Computed values

Q: What does rev-vdW-DF2 give for Ru(CH3C(O)CHC(CH2)O)(acac) adsorbed on Ru(0001) (acac: acetylacetonate) (remark: this method missed its lab check)?
A: The formation energy referenced to solid Ru and gas-phase CH4, H2O and H2 is 8.40 eV.

Q: What does HSE06 (relaxed in HSE06) give for two H sitting in one O vacancy of amorphous Ga-Zn oxide having Ga:Zn = 2:1 (mean over sites, EF = Ec, versus ½O2 and ½H2) (remark: a learned potential made the glass; not checked against measurements)?
A: The defect formation energy, q = +2 is 4.32 eV and the defect formation energy, q = 0 is 4.14 eV.